Computed values

## Si(OSiH3)F2-OSiH3 cluster model of SiO2 at the second transition state of silicon–oxygen bond scission by HF2⁻ in aqueous medium, 3 further explicit waters, etchant at 1 mol/L, associative path; at this point: Si-F forms and 3 H transfers
B3LYP-D4/C-PCM results
length of the Si–O bond to the leaving group: 1.684 Å
imaginary frequency magnitude: 141 cm-1
forming Si–F bond distance: 2.204 Å
bond angle between the attacking and departing groups: 177 deg

## amorphous-phase Ga2O3, Ga atom (bonded to 4 O; 3.05 Å from the defect) at interstitial H (charge -1; as a hydroxyl; nearest metals Ga at 2.5 Å, Ga at 2.6 Å, Ga at 2.6 Å, Ga at 2.7 Å and Ga at 3.0 Å)
LAK on r2SCAN geometries results
remark: such values missed their lab check; a learned potential made the glass; metals trap two of the electrons, and in HSE06 such forms are almost never as stable as charge +1
C_Q(⁷¹Ga): -17.0 MHz

## unsupported 6-cation-layer HfO2 (001) slab cleaved from the monoclinic P21/c phase, with 1 HCl taken up on each face per 26 Å² cell
one-shot HSE06 on r2SCAN+rVV10 orbitals and geometries results
remark: not checked against measurements; sensitive to the arrangement of H; the k-mesh can miss a band edge
IP (average of both sides): 8.25 eV
depth of the conduction band minimum below the vacuum level, averaged over both faces: 2.77 eV
theoretical band gap Eg (counting any surface states): 5.48 eV

## LuAu3 (space group Pmmn), r2SCAN structure, axes a < c < b
r2SCAN+SOC + Boltzmann transport with a constant mean free path results
remark: the same calculation in r2SCAN missed its lab check; the mean Hall coefficient's sign depends on the scattering that is assumed
low-field ordinary Hall constant at 295 K for a field applied along the a direction (positive if hole-like): -1.09 ×10⁻¹⁰ m³/C
weak-field ordinary Hall coefficient at 295 K with the magnetic field along the b axis: 0.281 ×10⁻¹⁰ m³/C
low-field ordinary Hall coefficient RH at 295 K for B ∥ c: 2.25 ×10⁻¹⁰ m³/C
orientationally averaged weak-field ordinary Hall coefficient at 295 K: 0.479 ×10⁻¹⁰ m³/C

## reaction Ta((CH3)3CN)(N(CH3)2)(NH2)* → Ta((CH3)3CN)(N(CH3)2)* + NH2* on N-terminated ε-TaN(10-11)
r2SCAN+rVV10//rev-vdW-DF2 results
remark: this method puts whole depositions too far uphill
reaction energy relative to isolated adsorbed species, without coadsorbate interactions: -0.23 eV

## bare NiSi(010), in the setting Pnma, whose b is the shortest axis, C atom (bonded to 2 H, O and C) of intact adsorbed EtOH, coverage 0.89 per nm²
r2SCAN on r2SCAN+rVV10 geometries results
remark: the thin slab distorts; the surface is metastable, as it has a lower form
ground-state Bader charge of C: 0.38 e
atoms-in-molecules (AIM) charge on C with the core vacancy present and its charge counted: -0.66 e
ΔN_Bader of the adsorbate (core-hole state minus ground state, overestimates charge transfer): 0.47

## NiAl (nickel monoaluminide) (space group Pm-3m), in biaxial tension in (111), equal strains in the plane, free along its normal
RPBE results
remark: past the first instability in r2SCAN
in-plane Cauchy stress (σ1 + σ2)/2 under 10% biaxial strain: 21.3 GPa
in-plane Cauchy stress (σ1 + σ2)/2 under 12% biaxial strain: 23.1 GPa
in-plane Cauchy stress (σ1 + σ2)/2 under 14% biaxial strain: 24.3 GPa
in-plane Cauchy stress (σ1 + σ2)/2 under 16% biaxial strain: 25.0 GPa
in-plane Cauchy stress (σ1 + σ2)/2 under 18% biaxial strain: 25.2 GPa
in-plane Cauchy stress (σ1 + σ2)/2 under 20% biaxial strain: 25.0 GPa

## aqueous half-reaction [Ir(OH)5(H2O)]⁻ + H⁺ + e⁻ ⇌ [Ir(OH)4(H2O)2]⁻
LC-ωPBE-D3(BJ)/SMD//B3LYP-D4 with no outer waters results
remark: the same calculation in ωB97M-V/SMD missed its lab check; the method's mean absolute error on like measurements is 0.44 V
standard reduction potential vs. SHE: 0.26 V

## pristine TiN(100), reaction Hf(OiPr)4 → Hf(OiPr)3* + OiPr* (Hf(OiPr)4 = tetraisopropoxohafnium), 1.78 nm² cell
r2SCAN+rVV10 results
dTS(Hf–O) of the bond cleaved in the reaction: 3.59 Å
lower bound on the saddle-point imaginary frequency: 65 cm-1

## a shorted capacitor of polar (Pca21) Hf0.5Zr0.5O2 (001) between Si-ended CoSi2(001) electrodes, 16 cation planes thick, ordered alloy, fluorite-type CoSi2 strained to fit the film, abrupt single-domain model, polarization counted from cubic fluorite
r2SCAN+rVV10 results
remark: not checked against measurements
average out-of-plane polar off-centering of cations relative to anions in the bulk: 0.29 Å

## Al(CH3)I2(ads) → Al(CH3)I(ads) + I(ads) on Al-terminated Al3Ti(110)
RPBE//rev-vdW-DF2 results
remark: this method puts whole depositions too far uphill
reaction energy relative to isolated adsorbed species, without coadsorbate interactions: -0.06 eV

## gas-phase reaction GeEt4 → GeHEt3 + C2H4
transition-state theory on CCSD(T)//PBE0-D3(BJ) results
remark: not checked against measurements
common logarithm of the unimolecular rate coefficient in the high-pressure limit (s⁻¹), 200 °C: -28.6
common logarithm of the unimolecular rate coefficient in the high-pressure limit (s⁻¹), 300 °C: -21.1
common logarithm of the unimolecular rate coefficient in the high-pressure limit (s⁻¹), 400 °C: -15.8

## MgO in the rock-salt structure with Ca occupying 8 of the 16 Mg sites in the cell, one quasi-random cell, stress-free, space group P1, pseudocubic axes a ≤ b ≤ c, single domain at 0 K and fixed strain
GGA-PBEsol results
remark: the same calculation in r2SCAN+rVV10 missed its lab check; r2SCAN+rVV10 misses the rise in permittivity seen in real (Be,Mg)O films
minimum principal static relative permittivity: 20.8
principal static dielectric constant ε2 (ε1 ≤ ε2 ≤ ε3): 22.5
largest principal static dielectric constant: 29.9

## dried amorphous SiO2, with strained, exposed Si and 1.4 free OH per nm², intact adsorbed BuSH, coverage 0.69 per nm²
r2SCAN on r2SCAN+rVV10 geometries results
remark: one small patch, and a learned potential made the glass; the surface is metastable, as it has a lower form
adsorption-induced vacuum level shift ΔE_vac (relative to the surface without adsorbate): -0.76 eV

## zinc blende boron monophosphide (space group F-43m), P-site F
DD-RSH-CAM results
0–0 transition energy for electron capture starting from charge state +1: 1.20 eV
reorganization energy for electron capture by the q = +1 defect: 0.11 eV
mean energy of the phonons coupled to electron capture by a center of charge +1: 74 meV
lower bound on the electron–phonon coupling strength (Huang–Rhys S) for electron capture at defect charge +1: 1.5
classical barrier for electron capture by multiphonon emission at a center of charge +1: 2.60 eV
peak emission energy Eem for electron capture at charge +1 (if radiative): 1.08 eV

## aqueous-phase scission of the gallium–arsenic bond in Ga(OH)2(H2O)-AsH2 (a molecular model for GaAs) by the OH⁻ ion, 2 further explicit waters, etchant at 1 mol/L, hydrolysis
ωB97M-V/SMD//B3LYP-D4 results
remark: this method missed its lab check; the metal has fewer neighbors than in many solids, so may react far more easily than its film; the metal may hold too few waters; ωB97M-V's barriers on metals are below measured ones
ΔG‡ at 25 °C (maximum rise in G from the reactants or any prior minimum): 88.5 kJ/mol
per-bond log10 TST rate (rate in s⁻¹) for 1 M etchant at T = 25 °C: -2.7

## the gas-phase ligand exchange RhCl(PF3)2 + Si2H6 → RhH(PF3)2 + SiH3SiH2Cl
CCSD(T)//ωB97X-D3(BJ) results
remark: not checked against measurements
enthalpy of reaction at 298 K: 16.9 kJ/mol

## a-Si2N2O (NH2: 1.7 nm⁻², OH: 3.4 nm⁻², NH: 3.4 nm⁻²), reaction Ru(tmm)(CO)3 → RuC7H6O3* (in which the surface's Si-N bond parts; Ru(tmm)(CO)3 = tricarbonyl(trimethylenemethane)ruthenium), 1.18 nm² cell
rev-vdW-DF2//r2SCAN+rVV10 results
remark: not checked against measurements; its edge-sharing tetrahedra may be unusually reactive; one patch of a glass that a learned potential made; the slab has a lower form
ΔE_rxn (separated reactants → adsorbed products): -0.50 eV

## C interstitial near SiO2 on polar-face 4H-SiC, 2.1 Å into the amorphous SiO2 from interface 1, the Si face, (0001), of 4H-SiC against SiO2, bonded to 1 O at charge +2, bonded to 1 H + 1 O + 1 Si at charge -1
HSE results
remark: one site in one model; the defect moves or rebonds away from this site; its depth differs with its charge
total spin magnetization in charge state +2: 0.00 μ_B
shortest bond length of the C atom, to O, charge state +2: 1.122 Å
IAO charge of the C atom, charge state +2: 0.21 e

## Al(C2H5)2(acac) adsorbed on Al/Sc-terminated Al3Sc(111), acac: acetylacetonate
rev-vdW-DF2 results
d(C_ads–Sc_surf), shortest: 2.64 Å
d(H_ads–Sc_surf), shortest: 2.22 Å
d(C_ads–Al_surf), shortest: 2.41 Å
d(O_ads–Al_surf), shortest: 1.92 Å
longest intra-adsorbate Al-C bond length: 1.99 Å
max. C-C bond length (adsorbate): 1.54 Å

## clean Ru(0001) surface, (cyclopentadienyl)tris(dimethylamido)hafnium adsorbed on a full inhibitor layer of butanethiol (bound by BuSH → C4H9S* + ½ H2; 5.7 per nm²), less one molecule per cell,, 1.57 nm² cell, gas at 10 Pa
transition-state theory on rev-vdW-DF2//r2SCAN+rVV10 results
remark: not checked against measurements; with estimated vibrations
log10 θeq of the intact molecule at 250 °C, neglecting reactions: -10.3

## Nb on Se's site in free-standing monolayer 2H-WSe2
HSE results
remark: such values missed their lab check
charge-state transition level (+/0) referenced to the VBM: 0.78 eV
charge-state transition level (+/0) under the CBM: 1.29 eV
vacuum-referenced (+1/0) charge transition level: -4.69 eV

## ZnTe (zinc telluride) (space group F-43m), slip by 1/2[1-10] on the (111) plane, in the shuffle set, under 2% tensile biaxial strain in the plane
r²SCAN results
remark: not checked against measurements
unstable stacking energy, atoms relaxed laterally as well as along the fault normal: 707 mJ/m²
normalised shear displacement at the peak of the γ-line, relaxed laterally and along the normal: 0.5

## [Ce(HO2)2(H2O)5]²⁺ + HO2⁻ = [Ce(HO2)3(H2O)4]⁺ + H2O (aqueous), ligand, in any protonation state: peroxide
ωB97M-V/C-PCM//B3LYP-D4 with no outer waters results
remark: the same calculation in ωB97M-V/SMD missed its lab check
decadic logarithm of the complexation constant at 25 °C: 32.2

## gas-phase reaction HfCl3(SMe) → HfCl3 + SMe
a collision-limit estimate on PBE0-D3(BJ) results
remark: not checked against measurements
upper limit of log10 k∞ (k∞ in s⁻¹) at 200 °C: -22.1
upper limit of log10 k∞ (k∞ in s⁻¹) at 300 °C: -15.1
upper limit of log10 k∞ (k∞ in s⁻¹) at 400 °C: -10.1

## Mo(110)/wz-Al0.75Sc0.25N(0001)/Mo(110) heterostructure under short-circuit conditions, 8 cation planes thick, ordered alloy with zigzag chains of the rarer cation, bcc Mo strained to fit the film, abrupt single-domain model
RPBE on r2SCAN+rVV10 geometries results
remark: not checked against measurements; the electrode is strained by up to 6.3%
through-thickness electric field in the film (positive along P, negative against it): 4.3 MV/cm

## gas-phase dissociative ionization e⁻ + ScMe3 → ScMe2⁺ + CH3 + 2 e⁻
B2GP-PLYP-D3(BJ)//ωB97X-D3(BJ) results
remark: not checked against measurements
minimum energy thermochemically required for the reaction at 0 K: 8.92 eV

## the reaction Al(acac)(CH3)* → Al(CH3)* + acac* on Rh(111), acac: acetylacetonate
harmonic transition-state theory on r2SCAN+rVV10//rev-vdW-DF2 results
remark: the same calculation in rev-vdW-DF2 missed its lab check on barriers; the slab's lower magnetic state isn't used
log10 of the forward rate coefficient in s⁻¹ at 200 °C: -0.6
log10 of the forward rate coefficient in s⁻¹ at 300 °C: 1.9
log10 of the forward rate coefficient in s⁻¹ at 400 °C: 3.7
common logarithm of the rate constant of the back reaction in s⁻¹ per site, at 300 °C and unit coverages: 10.4

## amorphous indium-zinc oxide (1:3 In:Zn), O atom (bonded to 1 In and 3 Zn; 3.88 Å from the defect) at interstitial H (charge -1; as a hydroxyl; nearest metals Zn at 2.2 Å, In at 2.4 Å, Zn at 2.5 Å, In at 2.6 Å and Zn at 2.6 Å)
HSE06 on r2SCAN geometries results
remark: such values missed their lab check; a learned potential made the glass; it may ionize in a larger cell; metals trap two of the electrons, and in HSE06 such forms are almost never as stable as charge +1; includes a lasting rearrangement of the glass; the sign means little, as η is near 1
¹⁷O quadrupole coupling constant (C_Q): 2.73 MHz

## an antiparallel bilayer of ZrSe2 sliding from AbC AcB to AbC BaC stacking, sites lettered from the bottom, anions in capitals
rev-vdW-DF2 results
remark: not checked against measurements
in-plane lattice parameter a constrained to the monolayer value: 3.768 Å
change in electrostatic potential difference across the slab (vacuum above minus vacuum below): -178.7 mV
out-of-plane 2D switchable polarisation (magnitude of ΔPz/2): 0.791 pC/m
monolayer 2D elastic constant C11: 67.3 N/m
monolayer 2D elastic constant C12: 12.7 N/m

## reaction HfClBr3(g) + e⁻ → HfClBr2⁺(g) + Br⁻(g) + e⁻
r2SCAN-D4//ωB97X-D3(BJ) results
remark: not checked against measurements
minimum energy thermochemically required for the reaction at 0 K: 8.88 eV

## aqueous [Al(C7H3NO4)(H2O)3]⁺, octahedral, singlet, ligand bound by 2 carboxyl O and 1 ring N; ligand, in any protonation state: dipicolinate
B3LYP-D4/C-PCM with no outer waters results
bond distance d(O–H) for the H with the most positive atomic charge: 0.972 Å
zero-point vibrational energy: 457.2 kJ/mol
CN(Al): 6